According to r2SCAN ΔSCF on r2SCAN+rVV10 geometries, an N atom (bonded to 2 C and Si) of intact adsorbed SiH3(NiPr2) on bare cubic TaN(100), distorted (coverage 0.65 per nm²) (remark: its lab check passed, but had no case like this; the thin slab distorts; the surface is metastable, as it has a lower form; the slab is probably too thin, so it may be 0.4 eV off; at best metastable, as a reacted form is lower; the hole is probably overscreened in this small cell) has a N 1s binding energy (referenced to the Fermi level, calibrated to one measured line) of 399.09 eV, a N 1s binding energy shift relative to the substrate peak of 0.67 eV and a final-state relaxation term in BE(N 1s) − BE(substrate N 1s) of 1.27 eV.
At the r2SCAN+rVV10 level, a Ge atom (bonded to 4 Cl, and to 2 O of the surface) of intact adsorbed GeCl4 on hydroxylated monoclinic HfO2(-111), with 2.3 terminal OH and 2.3 bridging OH per nm² (coverage 0.76 per nm²) (remark: at best metastable, as a reacted form is lower) shows a smallest bond length d(Ge–Cl) of 2.22 Å, a length of the longest germanium–chlorine bond of 2.42 Å, a length of the shortest bond from germanium to surface oxygen of 1.91 Å, a length of the longest bond from germanium to surface oxygen of 1.96 Å and a perpendicular height above the outermost heavy atom of the adsorbate-free substrate of 1.0 Å.
According to RPBE on rescaled r2SCAN geometries, a freestanding 0.68-nm-thick (112)-oriented thin film of AsNb (space group I4_1md) ([1-10] transport at 300 K, asymmetrically terminated film of 6 atomic planes, Nb-terminated top side decorated with ordered O adatoms at an areal density of 3.2 nm⁻²) (remark: not checked against measurements; functionals differ widely on its moments; another spin state competes) has a Sharvin conductance per unit width of 1.64 G₀/nm, an area-specific ballistic conductance G_bal/A of 0.186 ×10¹⁵ S/m², a Sharvin conductance per unit area relative to the bulk value of 3.08, a conductivity ratio σ/σ_bulk assuming equal, constant relaxation times of 0.844 and a majority-spin fraction of the ballistic conductance of 48 %.
At the r2SCAN on HSE06 geometries level, the Al–vacancy complex (Al_Y–V_O) in cubic O3Y2 (space group Ia-3) (charge +1, spin 1/2, on the Y site with 6 O at a mean 2.28 Å, about C1 symmetry, nucleus: O with 1 Al at 1.88 Å and 3 Y at 2.39 to 2.55 Å, 4.38 Å from the atom with the most spin) (remark: in a test radical the isotropic part was over 25% off the all-electron value) shows a ¹⁷O hyperfine coupling (Axx + Ayy + Azz)/3 of -13.1 MHz and a ¹⁷O anisotropic hfi parameter (A∥ − a)/2 of -2.07 MHz.
According to r2SCAN ΔSCF on r2SCAN+rVV10 geometries, a C atom (in C5H12CuNO; bonded to H, O and 2 C) of the adsorbed product of the step O-H* + Cu(dmap)2 → O-Cu(dmap)* + Hdmap (dmap = 1-dimethylamino-2-propoxo) on (101)-oriented α-cristobalite SiO2 with a single-silanol surface concentration of 4.9 × 10¹⁴ cm⁻² (adsorption density 0.61 nm⁻²) (remark: not checked against measurements; the product may have lower forms) has a carbon 1s core-electron binding energy shift (ΔCEBE) from C bonded to 4 H in gaseous CH4 of 1.55 eV, an initial-state C 1s chemical shift referenced to C bonded to 4 H atoms in the free CH4 molecule of 3.19 eV and a final-state relaxation contribution to the C 1s chemical shift from carbon bonded to 4 hydrogen atoms in the free CH4 molecule of -1.64 eV.
At the HSE06 (relaxed in HSE06) level, H interstitial in amorphous In-Al-Zn-O (In:Al:Zn = 3:1:2) (simulation cell of 154 atoms, sample ID 2, Fermi level at the conduction band bottom, energies vs. ½H2) (remark: a learned potential made the glass; not checked against measurements; includes a lasting rearrangement of the glass) shows a formation energy at the energetically preferred site for a hydroxyl beside a pair of trapped electrons, net charge -1 of -0.26 eV.
At the PBEsol ΔSCF on r2SCAN+rVV10 geometries level, a surface Al atom (bonded to 5 O, and to Cl of the adsorbate; 0.3 Å below the adsorbate-free surface's top heavy atom) beside intact adsorbed SiMe3Cl on bare α-Al2O3(1-102) (coverage 0.82 per nm²) (remark: its lab check passed, but had no case like this; its calibration, in a metal, may not carry over; at best metastable, as a reacted form is lower) shows an Al 2p3/2 binding energy (referenced to the vacuum level of the adsorbate-free surface, calibrated to one measured line) of 79.16 eV.
At the r2SCAN + Kubo-Greenwood on PBEsol geometries level, Co65W35 as a non-crystalline solid (melt-quenched, parallel starting moments, static atoms, Mott two-current combination) (remark: the same calculation in PBEsol missed its lab check on glasses; spin mixing could raise it; not fully relaxed; this functional tends to overestimate metals' moments; a learned potential made the glass) shows a residual electrical resistivity ρ_res of 147 uOhm cm.